First-principles data

formula  symmetry  system  theory  remark  result
amorphous Ga-Zn oxide (Ga:Zn = 1:5)  -  Zn atom (bonded to 4 O; 3.74 Å from the defect) at an O vacancy (charge +2; the missing O was bonded to 4 Zn; nearest metals Zn at 2.4 Å, Zn at 2.5 Å, Zn at 2.5 Å, Zn at 2.7 Å and Zn at 3.6 Å)  LAK on r²SCAN geometries  such values missed their lab check; a learned potential made the glass  electric quadrupole interaction constant C_Q(⁶⁷Zn) -23.7 MHz
formation of rearranged CHF2O⁺ from CHF2OCH3 by electron impact in the gas phase (other products: CH3 + 2e⁻)  -  parent molecule: difluoromethyl methyl ether  B2GP-PLYP-D3(BJ)//ωB97X-D3(BJ)  this method's mean absolute error is over its lab check's limit  0 K thermochemical limit for the reaction 11.19 eV
free pair of neutral cobalt and xenon atoms  -  lowest state found, E(AB) − E(A) − E(B)  scalar-relativistic MP2  not checked against measurements  interatomic potential at 2.8 Å 0.094 eV
the fifth transition state in the aqueous oxidation of the Ge-Sn bond of GeF3-SnH3 (a cluster model of GeSn) by H2O2  -  3 further explicit waters, etchant at 1 mol/L, multistep oxidation; at this point: Ge-O forms and O-O breaks  ωB97M-V/SMD//B3LYP-D4  -  IAO atomic charge at the Ge centre 1.08 e; IAO-derived partial atomic charge on the Sn being displaced 1.08 e; Wiberg bond index (WBI) for the incipient Ge–O bond 0.35
free-standing (-101) slab of monoclinic (P21/c) ZrO2 with 8 cation layers  -  O → 2 F substitution, 3 per 35 Å² on each side  one-shot HSE06 on r²SCAN+rVV10 orbitals and geometries  this method missed its lab check; the k-mesh can miss a band edge  ionization energy from the bulk VBM averaged over both surfaces 9.11 eV
(O2)_i in amorphous In–Ga–Zn–O (In:Ga:Zn = 3:1:2)  -  at a site beside a void where it rests at charge 0 as a triplet O2 molecule, with O bonded to Zn at 2.48 Å, and O bonded to In at 2.46 Å  DD-PBE0  a learned potential made the glass; not checked against measurements, and a related check on crystals missed; one site in one model  U_eff 0.25 eV
the reaction CH3O* → CH3* + O* on Rh(211)  -  -  harmonic transition-state theory on r²SCAN+rVV10//rev-vdW-DF2  the same calculation in rev-vdW-DF2 missed its lab check on barriers; the slab's lower magnetic state isn't used  log10 of the rate constant of the forward reaction in s⁻¹ at 200 °C -2.8; log10 of the rate constant of the forward reaction in s⁻¹ at 300 °C 0.0; log10 of the rate constant of the forward reaction in s⁻¹ at 400 °C 2.0; base-10 logarithm of the per-site reverse rate constant in s⁻¹ at 300 °C and unit coverages -3.8
bare Ru(0001)  -  tetrakis(dimethylamido)hafnium adsorbed on a full inhibitor layer of butylphosphonic acid (bound by BuPO3H2 → PC4H10O3* + ½ H2; 5.7 per nm²), less one molecule per cell,, 1.57 nm² cell  transition-state theory on optB88-vdW//r²SCAN+rVV10  not checked against measurements; the reference layer relaxed to a lower form; with estimated vibrations  decadic logarithm of the molecular desorption rate constant in s⁻¹ at 150 °C 10.2; decadic logarithm of the molecular desorption rate constant in s⁻¹ at 250 °C 12.0; decadic logarithm of the molecular desorption rate constant in s⁻¹ at 350 °C 13.1
Pd(001)/P4mm-BaTiO3(001)/Pd(001) junction in short circuit  -  17 cation planes thick, ending in TiO2, fcc Pd strained to fit the film, abrupt single-domain model  LDA on r²SCAN+rVV10 geometries  not checked against measurements; carriers spilled into the film in r2SCAN+rVV10, so barriers and fields reflect a pinned band edge, not the interface  out-of-plane electric field E_film (negative if opposed to the polarization P) -1.6 MV/cm
vacancy-compensated Sc-doped Pca2₁ Hf0.5Zr0.5O2, Sc on 6.25% of cation sites and vacancies on 1.56% of O sites  -  (001) film, -2% biaxial strain, one Hf15Zr15Sc2O63 SQS  r²SCAN+rVV10  -  average volume per cation 32.61 Å3; ⟨δ_polar⟩ of the anions from fluorite sites 0.285 Å; mean of the two in-plane normal stresses (positive in tension) -9.9 GPa
gas-phase dissociative ionization e⁻ + Ga(NMe2) → Ga⁺ + NMe2 + 2 e⁻  -  -  B2GP-PLYP-D3(BJ)//ωB97X-D3(BJ)  not checked against measurements  0 K thermochemical limit for the reaction 9.15 eV
the reaction TiCpNCl2* → TiCpNCl* + Cl* on N/Ti-terminated TiN(100)  -  -  RPBE//rev-vdW-DF2  this method puts whole depositions too far uphill  reaction energy with each species adsorbed separately 0.15 eV
clean α-Al2O3(0001) surface  -  ordered monolayer of the carboxylic acid C12H24O3 (R-COOH → RCOO* + H*, R = 11-hydroxyundecyl, H* on a surface anion), 2.56 molecules/nm², 1 per cell  r²SCAN+rVV10 on rev-vdW-DF2 geometries  this kind of calculation missed its lab check; such changes were mostly too negative  coating-induced vacuum level shift without band bending -1.84 eV
vacancy-compensated Nd-doped Pca2₁ ZrO2, Nd on 6.25% of cation sites and vacancies on 1.56% of O sites  -  (001) film, +2% biaxial strain, one Zr30Nd2O63 SQS  DFT-r2SCAN  not checked against measurements  unit-cell edge length a 5.417 Å; unit-cell edge b 5.198 Å; unit-cell parameter c 5.081 Å
CH3C(CH)NC(CH3)O adsorbed on Cu(111)  -  -  rev-vdW-DF2  -  nearest surface Cu distance from adsorbate C 1.98 Å; nearest surface Cu distance from adsorbate N 2.00 Å; nearest surface Cu distance from adsorbate O 2.01 Å; d_max(C-C) within the adsorbate 1.51 Å; max. C-N bond length (adsorbate) 1.39 Å; C–O bond distance in the adsorbate 1.27 Å
Dy2O3  Ia-3  Sb on Dy's site, on the 8a site with 6 O neighbours at a mean 2.28 Å  DD-RSH-CAM  -  highest stable charge state 2 e; lowest charge state that is stable -2 e
gaseous GeH2(OMe)  -  name: dihydrido(methoxo)germanium  PBE0-D3(BJ)//ωB97X-D3(BJ)  not checked against measurements  VIE 8.29 eV; adiabatic ionization energy 7.32 eV; vertical electron affinity EA_v 0.96 eV; electron affinity E(optimized neutral) − E(optimized anion) 1.76 eV; vertical detachment energy (VDE) of the anion 2.46 eV
gaseous W(CO)3(N2)⁺  -  doublet, cation of: tricarbonyl(dinitrogen)tungsten  ωB97M-V//ωB97X-D3(BJ)  -  ΔE_elec (quartet − doublet) 0.24 eV
orthorhombic TiSi2  Fddd, no. 70  C54 cell with b < a < c, [010] tension with full relaxation of lateral and shear stresses  DFT-r2SCAN  -  transverse strain along [100] at 15% tensile strain 0.1 %; transverse strain along [100] at 17.5% tensile strain 0.3 %; transverse strain along [100] at 20% tensile strain 0.1 %; transverse strain along [100] at 22.5% tensile strain 0.0 %
first transition state in the aqueous cleavage of the Si-Si bond of Si(SiH3)(PH2)(OH)-SiH3 (a cluster model of silicon with phosphorus) by HF2⁻  -  3 further explicit waters, etchant at 1 mol/L, associative path; at this point: Si-F forms and 2 H transfers  ωB97M-V/SMD//B3LYP-D4  -  WBI(Si–Si_leaving) 0.93; IAO atomic charge at the Si centre 0.77 e; IAO-derived partial atomic charge on the Si being displaced 0.34 e; Wiberg bond index (WBI) for the incipient Si–F bond 0.21
amorphous InGaZnO4 (cooled at 270 K/ps)  -  O atom (bonded to 3 In and 1 Zn; 2.78 Å from the defect) at an O vacancy (charge 0; the missing O was bonded to 2 In and 2 Zn; nearest metals In at 1.4 Å, Zn at 2.0 Å, Zn at 2.0 Å, Zn at 3.3 Å and Ga at 3.3 Å)  DFT-r2SCAN  not checked against measurements; a learned potential made the glass; the structure isn't a minimum in HSE06; includes a lasting rearrangement of the glass; with the core hole its sign may differ  initial-state chemical shift of the O 1s binding energy from its mean in the defect-free film 0.25 eV; initial-state O 1s core-level binding energy shift relative to the same atom in the defect-free structure -0.05 eV
amorphous In-Ga-Zn oxide (In:Ga:Zn = 1:2:1)  -  O atom (bonded to 1 Ga and 3 Zn; 2.89 Å from the defect) at an O vacancy holding one H (charge +1; as H on metal; the missing O was bonded to 1 In, 1 Ga and 1 Zn; nearest metals Ga at 1.7 Å, Zn at 1.9 Å, In at 2.9 Å, Zn at 3.5 Å and Ga at 3.5 Å)  LAK on r²SCAN geometries  such values missed their lab check; a learned potential made the glass; includes a lasting rearrangement of the glass  ¹⁷O QCC (C_Q) 0.81 MHz
the gas-phase dissociative electron attachment e⁻ + GeMe(OH) → GeMe + OH⁻  -  -  ωB97M-V//ωB97X-D3(BJ)  not checked against measurements  0 K thermochemical limit for the reaction 2.67 eV
amorphous In-Ga-Zn-O (In:Ga:Zn = 2:1:3)  -  In atom (bonded to 6 O; 3.95 Å from the defect) at an O vacancy (charge 0; the missing O was bonded to 2 In, 1 Ga and 1 Zn; nearest metals Ga at 1.7 Å, In at 2.1 Å, In at 2.4 Å, Zn at 2.7 Å and Zn at 2.9 Å)  HSE06 on r²SCAN geometries  such values missed their lab check, which had only other elements; a learned potential made the glass; it may ionize in a larger cell  ¹¹⁵In C_Q 221 MHz